Calculated properties

According to HSE06, an O vacancy with added F near the interface of orthorhombic Hf0.5Zr0.5O2(100) on amorphous Al2O3 (0.0 Å into the amorphous Al2O3 from interface 1) (remark: one site in one model; a lower structure may be missing; not checked against measurements) has a binding energy (positive if bound) relative to interstitial F 6.0 Å into the orthorhombic Hf0.5Zr0.5O2 (Fermi level at the VBM of orthorhombic Hf0.5Zr0.5O2) of 3.09 eV and a binding energy (positive if bound) relative to interstitial F 6.0 Å into the orthorhombic Hf0.5Zr0.5O2 (Fermi level at mid-gap of orthorhombic Hf0.5Zr0.5O2) of 3.09 eV.